Simulation summary

Formula	Space group	Case	Theory	Volume [Å³/atom]
intermetallic TaVGa	Imma	-0.5% isotropic strain within the (100) plane	MACE-MPA-0 (machine-learned potential)	15.2